First-principles data

amorphous InGaZnO_x (In/Ga/Zn molar ratio 3/1/1), O atom (bonded to 3 In at 2.02 to 2.09 Å), quenched, defect-free, sample ID 4 / DFT (r2SCAN) (remark: such values missed their lab check; a learned potential made the glass) / ¹⁷O quadrupolar coupling constant C_Q: 4.08 MHz / η_Q: 0.21
amorphous Ga2O3 (a-Ga2O3), O atom (bonded to 3 Ga; 2.89 Å from the defect) (the lower in coupling of 2 such) at an O vacancy (charge 0; the missing O was bonded to 4 Ga; nearest metals Ga at 1.4 Å, Ga at 2.0 Å, Ga at 2.1 Å, Ga at 2.2 Å and Ga at 3.4 Å) / LAK on r2SCAN geometries (remark: such values missed their lab check; a learned potential made the glass) / ¹⁷O quadrupolar coupling constant C_Q: 3.87 MHz
amorphous InGaZnO_x (In/Ga/Zn molar ratio 3/2/1), O atom (bonded to 3 In; 3.57 Å from the defect) at an O vacancy holding two H (charge +2; as one H on metal and a hydroxyl; the missing O was bonded to 2 In, 1 Ga and 1 Zn; nearest metals Ga at 1.9 Å, Zn at 2.4 Å, In at 2.7 Å, In at 3.0 Å and In at 3.7 Å) / HSE06 on r2SCAN geometries (remark: such values missed their lab check; a learned potential made the glass) / ¹⁷O quadrupolar coupling constant C_Q: 4.79 MHz
amorphous In-Ga-Zn oxide (In:Ga:Zn = 10:1:1), O atom (bonded to 4 In; 2.79 Å from the defect) at an O vacancy holding one H (charge -1; as H on metal; the missing O was bonded to 2 In and 1 Ga; nearest metals Ga at 2.0 Å, In at 2.7 Å, In at 3.0 Å, In at 3.1 Å and In at 3.4 Å) / DFT (r2SCAN) (remark: such values missed their lab check; a learned potential made the glass; it may ionize in a larger cell; metals trap two of the electrons, and in HSE06 such forms are almost never as stable as charge +1; includes a lasting rearrangement of the glass) / ¹⁷O quadrupolar coupling constant C_Q: -2.93 MHz / η_Q: 0.26
low-density amorphous InGaZnO4 (5.53 g/cm³), O atom (bonded to 2 In and 1 Ga; 2.69 Å from the defect) at an O vacancy (charge 0; the missing O was bonded to 1 In and 2 Ga; nearest metals Ga at 1.5 Å, In at 1.7 Å, Ga at 2.5 Å, Zn at 3.3 Å and In at 3.4 Å) / DFT (r2SCAN) (remark: such values missed their lab check; a learned potential made the glass) / ¹⁷O quadrupolar coupling constant C_Q: 5.04 MHz / η_Q: 0.37
amorphous InGaZnO_x (In/Ga/Zn molar ratio 4/2/3), O atom (bonded to 1 In and 3 Zn; 3.02 Å from the defect) at an O vacancy (charge +2; the missing O was bonded to 1 In, 1 Ga and 2 Zn; nearest metals Zn at 2.1 Å, In at 2.5 Å, Ga at 2.6 Å, Zn at 2.7 Å and Zn at 3.5 Å) / HSE06 on r2SCAN geometries (remark: such values missed their lab check; a learned potential made the glass; includes a lasting rearrangement of the glass) / ¹⁷O quadrupolar coupling constant C_Q: 2.21 MHz
amorphous In-Ga-Zn oxide (In:Ga:Zn = 1:3:2), O atom (bonded to 1 In and 2 Zn; to 1 In and 3 Zn without the defect; 3.45 Å from the defect) at an O vacancy holding one H (charge -1; as H on metal; the missing O was bonded to 2 Ga and 1 Zn; nearest metals Zn at 1.2 Å, Ga at 1.8 Å, Ga at 2.2 Å, Zn at 3.1 Å and Zn at 3.6 Å) / LAK on r2SCAN geometries (remark: such values missed their lab check; a learned potential made the glass; metals trap two of the electrons, and in HSE06 such forms are almost never as stable as charge +1; includes a lasting rearrangement of the glass) / ¹⁷O quadrupolar coupling constant C_Q: -5.37 MHz
In-Zn-O in the amorphous phase (In:Zn at. ratio 1:1), O atom (bonded to 3 In and 1 Zn; 3.66 Å from the defect) at an O vacancy holding two H (charge +2; as one H on metal and a hydroxyl; the missing O was bonded to 2 In and 1 Zn; nearest metals Zn at 1.9 Å, In at 2.0 Å, In at 2.3 Å, In at 3.2 Å and In at 3.4 Å) / HSE06 on r2SCAN geometries (remark: such values missed their lab check; a learned potential made the glass) / ¹⁷O quadrupolar coupling constant C_Q: -1.95 MHz
In-Ga-O in the amorphous phase (In:Ga at. ratio 1:1), O atom (bonded to 2 In and 1 Ga; 2.91 Å from the defect) at an O vacancy holding one H (charge +1; as H on metal; the missing O was bonded to 3 In and 1 Ga; nearest metals Ga at 1.9 Å, In at 2.2 Å, In at 2.5 Å, In at 2.8 Å and In at 3.2 Å) / HSE06 on r2SCAN geometries (remark: such values missed their lab check; a learned potential made the glass) / ¹⁷O quadrupolar coupling constant C_Q: 5.66 MHz
In-Zn-O in the amorphous phase (In:Zn at. ratio 1:2), O atom (bonded to 2 In and 2 Zn; 3.81 Å from the defect) at interstitial H (charge +1; as a hydroxyl; nearest metals Zn at 2.4 Å, Zn at 2.6 Å, Zn at 2.6 Å, In at 2.7 Å and In at 2.8 Å) / HSE06 on r2SCAN geometries (remark: such values missed their lab check; a learned potential made the glass) / ¹⁷O quadrupolar coupling constant C_Q: 2.42 MHz
amorphous InGaZnO_x (In/Ga/Zn molar ratio 3/1/2), O atom (bonded to 1 In, 1 Ga and 1 Zn at 1.83 to 2.13 Å), quenched, defect-free, sample ID 3 / r2SCAN with semicore states (remark: such values missed their lab check; a learned potential made the glass) / ¹⁷O quadrupolar coupling constant C_Q: -5.18 MHz
amorphous InGaZnO_x (In/Ga/Zn molar ratio 1/3/6), O atom (bonded to 1 Ga and 2 Zn; to 1 Ga and 3 Zn without the defect; 2.84 Å from the defect) at an O vacancy (charge +2; the missing O was bonded to 2 Ga and 2 Zn; nearest metals Zn at 2.4 Å, Ga at 2.4 Å, Zn at 2.5 Å, Ga at 3.0 Å and Zn at 3.1 Å) / DFT (r2SCAN) (remark: such values missed their lab check; a learned potential made the glass) / ¹⁷O quadrupolar coupling constant C_Q: 6.32 MHz / η_Q: 0.32
amorphous InGaZnO_x (In/Ga/Zn molar ratio 2/1/1), O atom (bonded to 2 In, 1 Ga and 1 Zn; 3.46 Å from the defect) at an O vacancy holding one H (charge +1; as H on metal; the missing O was bonded to 2 In and 2 Zn; nearest metals Zn at 2.0 Å, In at 2.2 Å, In at 2.2 Å, Zn at 2.5 Å and Zn at 3.5 Å) / LAK on r2SCAN geometries (remark: such values missed their lab check; a learned potential made the glass) / ¹⁷O quadrupolar coupling constant C_Q: -3.40 MHz
Ga-Zn-O in the amorphous phase (Ga:Zn at. ratio 5:1), O atom (bonded to 3 Ga at 1.83 to 1.89 Å), quenched, defect-free, sample ID 1 / HSE06 on r2SCAN geometries (remark: such values missed their lab check; a learned potential made the glass) / ¹⁷O quadrupolar coupling constant C_Q: 4.93 MHz
In-Zn-O in the amorphous phase (In:Zn at. ratio 1:3), O atom (bonded to 4 Zn; 3.26 Å from the defect) (the higher in coupling of 2 such) at an O vacancy holding one H (charge -1; as H on metal; the missing O was bonded to 1 In and 3 Zn; nearest metals Zn at 1.5 Å, Zn at 2.0 Å, Zn at 2.1 Å, In at 2.1 Å and In at 3.5 Å) / HSE06 on r2SCAN geometries (remark: such values missed their lab check; a learned potential made the glass; it may ionize in a larger cell; metals trap two of the electrons, and in HSE06 such forms are almost never as stable as charge +1) / ¹⁷O quadrupolar coupling constant C_Q: 1.77 MHz
amorphous InGaZnO_x (In/Ga/Zn molar ratio 2/3/1), O atom (bonded to 3 In and 1 Zn; 3.69 Å from the defect) at interstitial H (charge +1; as a hydroxyl; nearest metals Ga at 2.4 Å, Ga at 2.7 Å, In at 2.7 Å, Zn at 2.8 Å and Ga at 2.9 Å) / HSE06 on r2SCAN geometries (remark: such values missed their lab check; a learned potential made the glass) / ¹⁷O quadrupolar coupling constant C_Q: 1.63 MHz
amorphous InGaZnO_x (In/Ga/Zn molar ratio 1/2/1), O atom (bonded to 3 Ga; to 3 Ga and 1 Zn without the defect; 3.97 Å from the defect) at interstitial H (charge +1; as a hydroxyl; nearest metals Zn at 2.3 Å, Ga at 2.5 Å, In at 2.7 Å, Zn at 2.8 Å and Ga at 3.0 Å) / LAK on r2SCAN geometries (remark: such values missed their lab check; a learned potential made the glass; includes a lasting rearrangement of the glass) / ¹⁷O quadrupolar coupling constant C_Q: 5.85 MHz
In-Ga-O in the amorphous phase (In:Ga at. ratio 3:1), O atom (bonded to 4 In; 3.26 Å from the defect) at interstitial H (charge -1; as a hydroxyl; nearest metals Ga at 2.5 Å, In at 2.6 Å, In at 2.9 Å, Ga at 3.0 Å and In at 3.1 Å) / DFT (r2SCAN) (remark: such values missed their lab check; a learned potential made the glass; metals trap two of the electrons, and in HSE06 such forms are almost never as stable as charge +1) / ¹⁷O quadrupolar coupling constant C_Q: -3.27 MHz / η_Q: 0.34
amorphous InGaZnO_x (In/Ga/Zn molar ratio 1/1/2), O atom (bonded to 1 Ga and 2 Zn; 3.87 Å from the defect) at interstitial H (charge +1; as a hydroxyl; nearest metals Zn at 2.6 Å, In at 2.6 Å, In at 2.8 Å, Zn at 2.8 Å and Ga at 3.0 Å) / HSE06 on r2SCAN geometries (remark: such values missed their lab check; a learned potential made the glass) / ¹⁷O quadrupolar coupling constant C_Q: 5.31 MHz
In-Zn-O in the amorphous phase (In:Zn at. ratio 2:1), O atom (bonded to 3 In at 2.06 to 2.12 Å), quenched, defect-free, sample ID 2 / LAK on r2SCAN geometries (remark: such values missed their lab check; a learned potential made the glass) / ¹⁷O quadrupolar coupling constant C_Q: 3.55 MHz
amorphous In-Ga-Zn oxide (In:Ga:Zn = 5:1:3), O atom (bonded to 2 In and 2 Zn at 2.04 to 2.17 Å), defect-free, quenched sample 2 / r2SCAN with semicore states (remark: such values missed their lab check; a learned potential made the glass) / ¹⁷O quadrupolar coupling constant C_Q: 2.51 MHz
amorphous InGaZnO_x (In/Ga/Zn molar ratio 1/1/4), O atom (bonded to 3 Ga; 3.19 Å from the defect) at an O vacancy (charge 0; the missing O was bonded to 1 In, 1 Ga and 1 Zn; nearest metals Ga at 1.4 Å, Zn at 1.5 Å, In at 2.8 Å, Ga at 3.3 Å and Zn at 3.5 Å) / DFT (r2SCAN) (remark: such values missed their lab check; a learned potential made the glass) / ¹⁷O quadrupolar coupling constant C_Q: 4.84 MHz / η_Q: 0.20
In-Ga-O in the amorphous phase (In:Ga at. ratio 1:2), O atom (bonded to 2 In and 1 Ga; 2.76 Å from the defect) at an O vacancy holding two H (charge 0; as two H on metals; the missing O was bonded to 1 In and 2 Ga; nearest metals Ga at 1.9 Å, In at 2.4 Å, In at 3.1 Å, Ga at 3.3 Å and Ga at 3.4 Å) / LAK on r2SCAN geometries (remark: such values missed their lab check; a learned potential made the glass; includes a lasting rearrangement of the glass) / ¹⁷O quadrupolar coupling constant C_Q: 6.01 MHz
amorphous In2O3 (a-In2O3), O atom (bonded to 4 In; 2.89 Å from the defect) at an O vacancy (charge +2; the missing O was bonded to 3 In; nearest metals In at 2.1 Å, In at 2.5 Å, In at 3.3 Å, In at 3.4 Å and In at 3.5 Å) / DFT (r2SCAN) (remark: such values missed their lab check; a learned potential made the glass; includes a lasting rearrangement of the glass) / ¹⁷O quadrupolar coupling constant C_Q: -4.00 MHz / η_Q: 0.04